compound	case	theory	remark	result
wet-etch step in which aqueous OH⁻ breaks the Ge-Si bond of the SiGe cluster model GeH₂F-SiH₃	3 further explicit waters, etchant at 1 mol/L, associative path	ωB97M-V/SMD//B3LYP-D4	this method missed its lab check	ΔG_RC relative to isolated reactants (T = 25 °C) 30.5 kJ mol⁻¹; ΔG(INT1, adduct) at 25 °C relative to separated reactants -9.7 kJ mol⁻¹; second-intermediate free energy referenced to the free reactants (bond broken, entering group bonded to the centre, 25 °C) 74.1 kJ mol⁻¹; free energy of the third intermediate, with the bond cleaved and a new group attached to the centre, with respect to the isolated reactants at 25 °C 77.8 kJ mol⁻¹; ΔG(TS4) vs. separated reactants (H transfer, 25 °C) 83.1 kJ mol⁻¹; relative free energy of the product complex (PC) at 25 °C, with the sum of the isolated reactants set to zero -30.5 kJ mol⁻¹
Si-H bond breaking of SiH₂(CH₃)-H, modeling H-rich SiC or SiCO, by HF₂⁻ in aqueous medium	3 further explicit waters, etchant at 1 mol/L, associative path	LC-ωPBE-D3(BJ)/SMD//B3LYP-D4	this method missed its lab check	ΔG_RC relative to isolated reactants (T = 25 °C) 28.7 kJ mol⁻¹; activation free energy from the separated reactants to the first transition state (Si–F bond formation) at 25 °C 84.1 kJ mol⁻¹; ΔG(separated reactants → intermediate adduct) at 25 °C 80.3 kJ mol⁻¹; relative free energy of the product complex (PC) at 25 °C, with the sum of the isolated reactants set to zero -45.4 kJ mol⁻¹